Computed values

## AlMo3 (Pm-3n), point defect Ni_Mo
r²SCAN results
Ni Bader charge: -0.64 e
local magnetic moment on Ni: 0 Bohr magnetons
relaxation volume: -3.0 Å³
minimum Ni-Mo distance: 2.49 Å
minimum Ni-Al distance: 2.70 Å

## bare (111)-oriented nickel surface, surface Ni atom (bonded to 9 Ni, and to C and Mo of the adsorbate; 0.1 Å above the adsorbate-free surface's top heavy atom; one of 2 alike) beside reacted Mo(CO)6 (split into C5MoO5 (on Ni) and CO (on Ni)), adsorbed at a surface density of 1.20 × 10¹⁴ per cm²
r2SCAN on r2SCAN+rVV10 geometries results
remark: other products may be lower
ground-state partial charge on Ni from Bader analysis: 0.04 e
Bader charge of Ni with the core hole (hole charge included): 0.19 e
Ni local magnetic moment (spin part, ground state): 0.74 Bohr magnetons
local spin moment of Ni in the presence of the core hole: -0.03 Bohr magnetons
range of initial-state Ni 2p3/2 core-level shifts among like atoms (max − min): 0.11 eV

## Nb4N3 (I4/mmm), Ni migration by the vacancy mechanism, on Nb's site, paired with a vacancy of Nb
r²SCAN results
net atomic charge of Ni from Bader analysis, lowest-energy state: -0.22 e
local magnetic moment on Ni in the most stable configuration: 0 Bohr magnetons
defect relaxation volume in the ground state: -4.6 Å³
shortest Ni–N interatomic distance in the most stable configuration: 2.41 Å
shortest Ni–Nb interatomic distance in the most stable configuration: 2.58 Å